Calculated properties

crystal & symmetry & case & functional & remark & result \\
\hline
cubic GaAs & - & defect pair of a gallium antisite on the arsenic site and tellurium at the arsenic position, charge 0, spin 1/2, about Cs symmetry & PBEsol on HSE06 geometries & - & total arsenic spin population 0.41 electrons; total gallium spin population 0.55 electrons; total tellurium spin population 0.04 electrons \\
wurtzite GaN & P63mc & As on N's site next to Li on Ga's site, charge -1, spin 1/2, about C3v symmetry & PBEsol on HSE06 geometries & - & total arsenic spin population 0.39 electrons; total gallium spin population 0.11 electrons; total lithium spin population 0.04 electrons; total nitrogen spin population 0.46 electrons \\
rutile GeO$_2$ & - & defect pair of arsenic at the germanium position and an oxygen-site vacancy, charge 0, spin 1/2, about Cs symmetry & DD-PBE0 on HSE06 geometries & this charge is never the stable one & total arsenic spin population 0.08 electrons; total germanium spin population 0.46 electrons; total oxygen spin population 0.46 electrons \\